Calculated properties

With rev-vdW-DF2, we obtain for PO adsorbed on Si-terminated NiSi2(111) a net adsorbate charge (Bader partitioning of the electron density) of -1.07 e, an adsorbate-induced work function change, one adsorbate per 1.15 nm² of 0.15 eV and a harmonic ν_max of the adsorbate of 643 cm⁻¹.
Calculations on CH2CH2OH adsorbed on F-precovered Mo(110) with 10.7 F atoms per nm² (A = 1.12 nm²) with rev-vdW-DF2 (remark: the layer has a lower arrangement that the search missed) yield a net adsorbate charge (Bader partitioning of the electron density) of -0.26 e, a ΔWF on adsorption of -0.42 eV and a harmonic ν_max of the adsorbate of 3422 cm⁻¹.